Calculated properties

baddeleyite (ZrO2), titanium–magnesium complex (TiZr–MgZr), charge 0, atom: Ti with 7 O at 1.81 to 2.47 Å, part of the defect by HSE06 ΔSCF on r2SCAN geometries (remark: such values missed their lab check, which had only other elements) -> core-level Ti 2p binding-energy shift (relative to Ti on Zr's site at charge 0) -0.23 eV
2H-MoS2 (space group P63/mmc), Ti on Mo's site next to interstitial H, 2H polytype, at the measured lattice, charge -1, atom: Ti with 6 S at 2.39 to 2.42 Å, part of the defect by PBEsol ΔSCF on r2SCAN geometries (remark: such values missed their lab check, which had only other elements) -> core-level Ti 2p binding-energy shift (relative to Ti on Mo's site at charge -2) 0.49 eV